First-principles data

r²SCAN gives In2GaSb3 in P3m1 a cell length a of 4.525 Å and a lattice parameter c of 22.43 Å.

r²SCAN gives NbFeNiGa in I-4m2 a cell length a of 3.879 Å and a lattice parameter c of 6.857 Å.

r²SCAN predicts that a Nb atom occupying a Sc lattice site in NiAs-type ScTe (substituted fraction x = 1/24) has a cell length a of 4.118 Å, a lattice parameter c of 6.936 Å, an average distance from the dopant site to its 6 nearest neighbors of 2.910 Å and a volumetric strain based on volume per atom of -0.919 %.

PBEsol predicts that a C atom occupying a B lattice site in MnB in Cmcm (12.5% C doping) has a cell length a of 2.931 Å, a unit cell dimension b of 7.463 Å, a lattice parameter c of 2.918 Å, an average distance from the dopant site to its 2 nearest neighbors of 1.760 Å and a volumetric strain based on volume per atom of -0.918 %.

r2SCAN+D3(BJ) predicts that Fe2Te in P-3m1 has a cell length a of 4.188 Å and a lattice parameter c of 7.507 Å.

r²SCAN gives a Ca atom occupying a Mo lattice site in MoAs2 in C2/m (25% Ca doping) a cell length a of 9.288 Å, a unit cell dimension b of 3.431 Å, a lattice parameter c of 7.942 Å, an average distance from the dopant site to its 11 nearest neighbors of 2.987 Å and a volumetric strain based on volume per atom of 8.919 %.

r²SCAN predicts that Nb3W2Mo in P4/mmm has a cell length a of 3.223 Å, a lattice parameter c of 9.689 Å, a ρ_calc of 12.25 g/cc, a mean nearest-neighbor separation of 2.791 Å and a mean interatomic distance between niobium and its 8 nearest neighbouring atoms of 2.793 Å.

r²SCAN predicts that VRu2Zn in Fm-3m has a cell length a of 5.962 Å.

r²SCAN predicts that an Al atom occupying a Zn lattice site in Hf2PdZnGe2 in Pmc21 (substituted fraction x = 1/4) has a cell length a of 3.865 Å, a unit cell dimension b of 7.896 Å, a lattice parameter c of 6.606 Å, an average distance from the dopant site to its 4 nearest neighbors of 2.584 Å and a volumetric strain based on volume per atom of 0.380 %.

r²SCAN predicts that a Sn atom occupying a P lattice site (site 2 of 4) in Ga6AlP4As3 in Imm2 (substituted fraction x = 1/8) has a cell length a of 3.935 Å, a unit cell dimension b of 3.935 Å, a lattice parameter c of 39.60 Å, an average distance from the dopant site to its 4 nearest neighbors of 2.580 Å and a volumetric strain based on volume per atom of 2.721 %.

r²SCAN predicts that an As atom occupying a Se lattice site (site 1 of 2) in ordered ZnS0.2Se0.4Te0.4 in Cm (substituted fraction x = 1/6) has a cell length a of 13.62 Å, a unit cell dimension b of 4.053 Å, a lattice parameter c of 10.05 Å, an average distance from the dopant site to its 4 nearest neighbors of 2.393 Å and a volumetric strain based on volume per atom of -0.318 %.

r²SCAN predicts that ScAgSe2 in P-421m has a cell length a of 6.585 Å and a lattice parameter c of 4.044 Å.

r²SCAN gives Ag7Zn2Ga2 in Imm2 a cell length a of 4.358 Å, a unit cell dimension b of 11.80 Å, a lattice parameter c of 7.137 Å, a ρ_calc of 9.275 g/cc, a mean nearest-neighbor separation of 2.686 Å and a closest atom–atom distance of 2.656 Å.

r2SCAN+D3(BJ) predicts that 1T-HfS2 in P-3m1 has a cell length a of 3.620 Å, a lattice parameter c of 5.864 Å, a ρ_calc of 6.054 g/cc, a mean nearest-neighbor separation of 2.534 Å and an average interlayer spacing of 5.864 Å. When it is measured, a = 3.623 Å and the density is 6.03 g/cm³ (hexagonal, theoretical density).

r²SCAN predicts that Sc2HfS4 in Cmmm has a cell length a of 7.392 Å, a unit cell dimension b of 10.27 Å and a lattice parameter c of 3.636 Å.

PBEsol predicts that MnFe2PtPd2 in P-1 has a cell length a of 3.861 Å, a unit cell dimension b of 4.566 Å, a lattice parameter c of 5.301 Å, a ρ_calc of 11.70 g/cc, a mean nearest-neighbor separation of 2.601 Å and a mean interatomic distance between manganese and its 12 nearest neighbouring atoms of 2.698 Å.